Simulation summary

formula, system, functional, remark, result
otherwise H-terminated Si(111), "reaction SiH2Cl2(g) → SiH2Cl* + Cl* (dissociative adsorption) at two neighbouring top atoms (bare Si and bare Si), in-plane supercell area 1.15 nm²", r²SCAN+rVV10, not checked against measurements, "adsorption energy before reaction (negative if bound) -0.32 eV; energy of reaction, from isolated reactants to product -2.52 eV"
amorphous SiO₂ with 4.1 OH/nm², "reaction O-SiMe2(NMe2)* + H2O → O-SiMe2(OH)* + HNMe2 (co-reactant's ligand exchange; following O-H* + SiMe2(NMe2)2 → O-SiMe2(NMe2)* + HNMe2; the grafted Si is bonded to one O of the surface), in-plane supercell area 1.45 nm²", RPBE//r²SCAN+rVV10, not checked against measurements; one patch of a glass that a learned potential made, "adsorption energy before reaction (negative if bound) -0.34 eV; energy of the separated products relative to the separated reactants -0.70 eV; reaction energy from separated reactants to adsorbed products, before desorption -0.26 eV; desorption energy of the volatile product -0.44 eV"
otherwise H-terminated Si(110), "reaction SiHCl3(g) → SiHCl2* + Cl* (dissociative adsorption) at two bonded surface atoms (bare Ge and bare Ge), in-plane supercell area 1.25 nm²", rev-vdW-DF2//r²SCAN+rVV10, not checked against measurements, "adsorption energy before reaction (negative if bound) -0.35 eV; energy of reaction, from isolated reactants to product -1.38 eV"